a mean-field microkinetic model on rev-vdW-DF2 (worse than guessing on published processes) predicts that thermal ALD of PtSi on Si-terminated PtSi(011) (axes b < a < c) from Pt(CH3)3Cp, then Si3H8 (doses: 10 Pa for 2 s then 100 Pa for 10 s, with 5 s purges) (remark: this model missed its lab check; the model has no sink for the precursor's carbon, so any that stays limits growth; saturation is unsure, as dense layers rebuild the surface; no growth of PtSi, with solid SiC favoured; that may be false, as this functional puts deposition too far uphill) has a net Pt growth per cycle at 200 °C of 0.00 atoms/nm² and a net Si growth per cycle at 200 °C of 0.00 atoms/nm².